| Compound | Space group | Method | ΔE<sub>f</sub> [eV per atom] |
|---|---|---|---|
| monoclinic In<sub>3</sub>AlN<sub>2</sub>Sb<sub>2</sub> | Pm, No. 6 | r²SCAN | -0.21 |
| tetragonal RuPtNiAl<sub>3</sub> | P4mm, No. 99 | r²SCAN | -0.85 |